With PBEsol on HSE06 geometries, we obtain for Ti on Hf's site next to Zr on Hf's site in monoclinic HfO2 [P21/c] (charge -1, spin 1/2, about C1 symmetry, nucleus: Hf with 7 O at 2.05 to 2.25 Å, 3.41 Å from the atom with the most spin) (remark: hardly checked against measurements for such a metal; the isotropic part lacks core polarization) a ¹⁷⁷Hf Fermi contact hyperfine interaction of 9.54 MHz and a ¹⁷⁷Hf dipolar HFC A<sub>dip</sub> (A∥ = A<sub>iso</sub> + 2A_dip) of 0.19 MHz.